First-principles data

[PBEsol] GaAlNAs (P3m1): a-axis length = 3.519 Å, c lattice constant = 5.980 Å, volumetric mass density = 4.807 g/cm3, mean distance to the closest neighbouring atom = 2.083 Å, minimum interatomic distance = 1.970 Å
[PBEsol] Cd4SeTe3 (R3m): a-axis length = 4.524 Å, c lattice constant = 44.25 Å
[PBE] aluminum nitride, slab cut parallel to the (0001) plane, about 15 Å thick: a-axis length = 3.316 Å, mean distance to the closest neighbouring atom = 1.915 Å, thickness t measured between outermost atomic centres = 12.63 Å
[PBEsol] CsBi2 (Fd-3m), Sb substituting for Bi, 6.25% Sb (remark: doubtful: differences from other cells or methods may come from unequal k-meshes, smearings or other settings): a-axis length = 9.589 Å, average nearest-neighbor distance at the 6-coordinate dopant site = 3.368 Å, relative change in volume per atom = -1.512 %
[PBEsol] Pd4GeSi (C2/m): a-axis length = 7.184 Å, b = 3.930 Å, c lattice constant = 7.213 Å, volumetric mass density = 9.325 g/cm3, mean distance to the closest neighbouring atom = 2.447 Å, lattice parameter β (conventional cell) = 113.0 °
[rVV10] germanium monoxide (P4/nmm): a-axis length = 3.654 Å, c lattice constant = 4.503 Å, volumetric mass density = 4.896 g/cm3, mean distance to the closest neighbouring atom = 2.105 Å, average distance from Ge to its 4 nearest neighbors = 2.105 Å
[rev-vdW-DF2] TaWSe2Te2 (P3m1): a-axis length = 3.493 Å, c lattice constant = 13.55 Å
[PBE] InAlAsSb (R3m): a-axis length = 4.385 Å, c lattice constant = 21.36 Å, volumetric mass density = 4.741 g/cm3, mean distance to the closest neighbouring atom = 2.582 Å, minimum interatomic distance = 2.479 Å
[PBE] LiP5 (Pna21), Si substituting for P (site 5 of 5), 1 in 20: a-axis length = 10.57 Å, b = 6.717 Å, c lattice constant = 6.617 Å, average nearest-neighbor distance at the 2-coordinate dopant site = 2.322 Å, relative change in volume per atom = 0.562 %
[r²SCAN] In₂PSb (P3m1): a-axis length = 4.392 Å, c lattice constant = 7.259 Å
[PBE] tantalum niobium carbide (Ta₄NbC₅) (C2/m), B at the C position (next to 6 Ta), 1 in 15: a-axis length = 10.52 Å, b = 3.173 Å, c lattice constant = 7.778 Å, average nearest-neighbor distance at the 6-coordinate dopant site = 2.265 Å, relative change in volume per atom = 0.530 %
[PBEsol] silicon nitride, slab cut parallel to the (0001) plane, about 7 Å thick: a-axis length = 7.648 Å, mean distance to the closest neighbouring atom = 1.682 Å, thickness t measured between outermost atomic centres = 6.374 Å